{"formula": "LiY3O3N", "sg": "#221", "xc": "r²SCAN", "density [g/cm³]": 5.28, "energy above competing phases [meV/atom]": 72, "cohesive energy [eV/atom]": 6.25, "states at Fermi level [per eV per atom]": 0.15}
{"formula": "Zr", "sg": "#166", "xc": "r2SCAN+D4", "density [g/cm³]": 6.48, "energy above competing phases [meV/atom]": 54, "states at Fermi level [per eV per atom]": 1.29, "experiment": "Zr (hexagonal, P63/mmc): density = 6.51 g/cm³ (298 K)"}
{"formula": "ordered Al2Ge0.5Si0.5Te", "sg": "#82", "xc": "r2SCAN+rVV10", "density [g/cm³]": 3.65, "cohesive energy [eV/atom]": 3.82}
{"formula": "ordered Ga0.75Al0.25Se", "sg": "#156", "xc": "r²SCAN", "density [g/cm³]": 4.45, "energy above competing phases [meV/atom]": 13, "cohesive energy [eV/atom]": 3.51}
{"formula": "IrSbTe", "sg": "P213", "xc": "r²SCAN", "density [g/cm³]": 10.94, "energy above competing phases [meV/atom]": -89, "cohesive energy [eV/atom]": 4.46, "experiment": "density = 11.2 g/cm³ (pyrite type, 298 K, ordered, X-ray density)"}
{"formula": "MnPd2", "sg": "#71", "xc": "r²SCAN", "density [g/cm³]": 9.97, "energy above competing phases [meV/atom]": 47, "cohesive energy [eV/atom]": 4.22, "states at Fermi level [per eV per atom]": 0.38}
{"formula": "Er2Mo2O7", "sg": "#88", "xc": "r2SCAN+U", "density [g/cm³]": 7.93, "energy above competing phases [meV/atom]": -17}
{"formula": "NiAlSi", "sg": "F-43m", "xc": "r²SCAN", "density [g/cm³]": 4.60, "energy above competing phases [meV/atom]": -9, "cohesive energy [eV/atom]": 4.83, "states at Fermi level [per eV per atom]": 0.33}
{"formula": "CaGeO3", "sg": "#74", "xc": "r²SCAN", "density [g/cm³]": 5.15, "cohesive energy [eV/atom]": 5.36, "experiment": "CaGeO3 (perovskite, Pnma): density = 5.17 g/cm³"}
{"formula": "LiMg4Cu4Ge4", "sg": "#111", "xc": "r2SCAN+rVV10", "density [g/cm³]": 5.28, "energy above competing phases [meV/atom]": 70, "cohesive energy [eV/atom]": 3.37, "states at Fermi level [per eV per atom]": 0.25}
{"formula": "TaO", "sg": "#221", "xc": "r²SCAN", "density [g/cm³]": 13.17, "cohesive energy [eV/atom]": 7.56, "states at Fermi level [per eV per atom]": 0.266}
{"formula": "NaSiB6", "sg": "Cmce", "xc": "r²SCAN", "density [g/cm³]": 2.58, "cohesive energy [eV/atom]": 5.46}